Within r²SCAN, the (100) surface of Ga5NAs4 in Imm2 (5.8 Å film) is found to have a mean nearest-neighbour distance of 2.233 Å, a distance between the top and bottom atomic planes of the slab of 4.590 Å and a shortest interatomic distance of 1.868 Å.
Within HSE, the (010) surface of SrCa3Ge2 in Pmc21 (9.0 Å film) is found to have a calculated direct gap E_g,dir of 0.397 eV.
Within GGA-PBEsol, Se substituting for Te in Ag3VTe4 in P-43m (1 in 16) is found to have a calculated largest gap near E_F of 0.437 eV and a calculated E_LUMO − E_HOMO of 0.437 eV.
the Nb₄InB₂P(112̄0) surface in P6̄m2 (6.5 Å film) was studied in r²SCAN, where its γ_surf equals 2.7 J/m².
Ta₂NbW₁₃ in Amm2 was studied in MACE-MPA-0 (machine-learned potential), where its VRH shear modulus G equals 136.3 GPa, its Hill-averaged Young's modulus equals 361.5 GPa, its highest zone-center phonon frequency of the computed cell equals 242.2 cm^-1, its E_mix (ref. Ta₃W₁₃ and Nb₃W₁₃, both Amm2) equals -0.869 meV atom⁻¹, its Poisson's ratio (Hill) equals 0.326 and its polycrystalline longitudinal sound velocity equals 5.420 km/s.
Within MS0, Sc3PdAl3Si2 in P-62m (remark: doubtful: it includes the strain energy of another functional's geometry) is found to have an E_form of -0.8 eV/atom.
Within GGA-PBEsol, a (110) surface slab of RuPdGa₂ (about 9 Å thick, with Sn for the outermost Ga) is found to have a mean nearest-neighbour distance of 2.576 Å, a height difference Δz between the highest and lowest atoms of 7.242 Å and a nearest-neighbour distance from a substitution site to the rest of the slab of 2.639 Å.
the CaZr₄Zn₅(101) surface in P4/mmm (9.9 Å film) was studied in LDA, where its average DOS within approximately ±0.2 eV of the Fermi level equals 0.975 states/eV per atom.
Within r²SCAN, the MoNi₈(100) surface in I4/mmm (3.7 Å film) is found to have a magnetic moment of 0.5 μ_B/atom.
A neutral vacancy on the Sc sublattice (next to 3 As, 2 S and 1 Se) in Sc₆As₃SeS₂ in C2/m (36-atom cell, from the pure elements) was studied in r2SCAN+SOC (remark: doubtful: it includes the strain energy of another functional's geometry), where its E_f equals 2.3 eV.
BaSr₃Mg₂S₄Br₄ in Amm2 was studied in GGA-PBEsol (remark: doubtful), where its hole effective mass (harmonic mean over directions) equals 0.746 m0.
Within PBEsol+SOC, vanadium on the In site in CdIn₂O₄ (cadmium indate) in I4₁/amd (1 in 8) (remark: doubtful: the moment doesn't fit the electron count, so bands are partly filled on this k-mesh) is found to have a net magnetic moment of the simulation cell (spin only) of 1.864 μ_B, a maximum site-projected spin moment of 1.667 μ_B and a maximum magnitude of the site-projected orbital moment of 0.040 μ_B.
A neutral Y vacancy in YTaO4 in Pmn21 (24-atom cell) was studied in r2SCAN+D3(BJ)-ATM, where its net magnetic moment of the simulation cell (spin only) equals 3 μ_B and its maximum site-projected spin moment equals 0.876 μ_B.
the PtNi₂CuAl₂(110) surface in P4mm (8.2 Å film) was studied in r2SCAN-L, where its average DOS within approximately ±0.2 eV of the Fermi level equals 0.535 states/eV per atom.
Au on the Ru site in RuIr₂Cu₂Al₄ in C2 (1 in 4) was studied in LDA (remark: doubtful: it includes the strain energy of another functional's geometry), where its substitution energy E_sub equals 0.0 eV.
Within HSE12, Cu on the Pd site (site 2 of 2) in TiPd₃ in I4/mmm (1 in 24) is found to have an average DOS within approximately ±0.4 eV of the Fermi level of 0.279 states/eV per atom.
TiNi4 in I4/m was studied in MEAM (force field) (remark: without LO-TO splitting), where its maximum zone-center phonon frequency (no LO-TO splitting) equals 303 cm^-1.
TiAl₁₂ in Im3̄ was studied in GGA-PBEsol, where its V/N equals 17 Å³ per atom.
the In₂SbSe(110) surface in P4/mmm (14.8 Å film) was studied in HSE (remark: doubtful), where its work function equals 4.4 eV.
Within HSE, the SiGe(100) surface in C2 (7.9 Å film, hydrogen-capped) is found to have an ionization potential of 5.4 eV.
AgGaSe2 in Pna21 was studied in GGA-PBEsol, where its m_e* equals 0.05 m0.
Within GGA-PBEsol, Pd₄Ni in I4/m is found to have a magnetic moment of 0.5 μ_B/atom.
the Ti₅PdSb₂(100) surface in I4/mcm (10.4 Å film) was studied in HSE, where its average DOS within approximately ±0.2 eV of the Fermi level equals 0.734 states/eV per atom.
Hf₂TaGe₂ in P4/mbm was studied in r²SCAN, where its unit-cell edge length a equals 6.913 Å and its unit cell dimension c equals 3.725 Å.